Calculated properties

| compound | symmetry | method | result |
|---|---|---|---|
| PdPt3Zn4 | I4/mmm | r²SCAN | unscreened Drude plasma energy 7.18 eV; smallest principal Drude plasma energy ħω_p 6.24 eV; lowest bulk plasmon energy 16.14 eV; Q_LSP (−ε′/ε″) at 633 nm 0.41; αs (opaque sample) 34 %; fraction of daylight transmitted by a 10-nm-thick film 32 % |
| F8SnY2 | C2/m, no. 12 | r²SCAN | b-axis hole mass mh,b 1.2 m0; effective mass of holes in the c direction 3.4 m0 |
| B6Ta2Ti2V | Cmmm, no. 65 | r²SCAN | number of electrons in occupied 3d states per Ti atom 2.9; normalized first moment of the occupied Ti 3d projected density of states about EF -2.24 eV; number of electrons in occupied 5d states per Ta atom 3.9; normalized first moment of the occupied Ta 5d projected density of states about EF -2.99 eV; number of electrons in occupied 3d states per V atom 3.8; normalized first moment of the occupied V 3d projected density of states about EF -2.63 eV |
| B3Ba4Cu4La4O18 | Pmm2, no. 25 | r2SCAN+U | D(EF) 0.062 per eV per atom |
| Ag4PtSc5 | P4/mmm, no. 123 | r²SCAN | bulk elastic modulus 98 GPa |
| Mo3Nb2 | I4/mmm, no. 139 | r²SCAN | formation enthalpy -0.1 eV atom⁻¹ |
| CaCl8Fe2 | C2/c, no. 15 | r2SCAN+U+rVV10 | volume per atom 27 Å^3/atom |
| MnIn2TeO8 | Cmmm | r2SCAN+U | abs(m_spin) on Mn (SOC) 2.64 μ_B |
| Cu3GeO4 | I-42m, no. 121 | r2SCAN+U | ρ × λ (worst axis) 202 ×10⁻¹⁶ Ω m²; transport spin polarization -100 % |
| B2C2Ho | P4/mbm, no. 127 | r²SCAN | Ho 5d projected DOS at the Fermi level (states/eV per Ho atom) 0.48; B 2p projected DOS at the Fermi level (states/eV per B atom) 0.094; C 2p projected DOS at the Fermi level (states/eV per C atom) 0.063 |
| CLa2Ru2Si2 | C2/m, no. 12 | r²SCAN | bulk elastic modulus 106 GPa |
| EuO8P2Si | C2/m, no. 12 | r²SCAN | electric field gradient Vzz at Eu -14.5 ×10²¹ V/m²; quadrupole asymmetry parameter for europium 0.16; magnitude of the Eu quadrupole coupling constant 318 MHz; position of the highest-frequency peak in the europium NQR spectrum 94.8 MHz; electric field gradient Vzz at Si -1.76 ×10²¹ V/m²; quadrupole asymmetry parameter for silicon 0.29 |
| AsHfKO5 | C2/c, no. 15 | r²SCAN | number of electrons in occupied 4p states per As atom 1.2; centroid of the occupied As 4p PDOS (E_VBM = 0) -5.25 eV; number of electrons in occupied 2p states per O atom 5.0; centroid of the occupied O 2p PDOS (E_VBM = 0) -2.48 eV |
| EuGe3Pt | I4mm, no. 107 | r²SCAN | abs(m_spin) on Eu (SOC) 6.77 μ_B |
| RhIrPt14 | Amm2 | r²SCAN | ρ × λ (worst axis) 11.1 ×10⁻¹⁶ Ω m²; transport spin polarization -7 % |
| Ru3Ti5 | P4/mmm, no. 123 | r²SCAN | bulk elastic modulus 188 GPa |
| C2OTi3 | C2/m, no. 12 | r²SCAN | interband ε2 at 0.5 eV 51; interband ε2 at 0.75 eV 32; interband ε2 at 1 eV 26; interband ε2 at 1.25 eV 16; interband ε2 at 1.5 eV 9.3; interband ε2 at 2 eV 5.7 |
| YHf2Pt2 | I4/mmm | r²SCAN | color coordinate L* 73; a* coordinate in CIELAB color space -2; b* value 9; chroma in the CIE L*a*b* colour space 9 |
| Ag2F6HgTl2 | C2/m, no. 12 | r²SCAN | CBM effective mass 0.93 m0 |
| Au2Pd6Y | P42/mnm, no. 136 | r²SCAN | interband ε2 at 0.5 eV 62; interband ε2 at 0.75 eV 37; interband ε2 at 1 eV 31; interband ε2 at 1.25 eV 24; interband ε2 at 1.5 eV 21; interband ε2 at 2 eV 17 |
| VW2Mo3 | Cmmm | r²SCAN | G 127 GPa; Young's modulus E 331 GPa; Poisson's coefficient ν 0.30; theoretical density 12.8 g/cc; B 276 GPa; universal anisotropy index A^U 0.22 |
| MgRh4Sn2 | R-3m | r²SCAN | reflectivity at 450 nm 47 %; reflectivity at 550 nm 48 %; reflectivity at 633 nm 58 %; reflectivity at 650 nm 58 % |
| InNb4Ru5 | P4/mmm, no. 123 | r²SCAN | interband ε2 at 3 eV 28; interband ε2 at 5 eV 16 |
| AlAs2Ni7Sb2 | I4/mmm, no. 139 | r²SCAN | ρ × λ (worst axis) 57.1 ×10⁻¹⁶ Ω m² |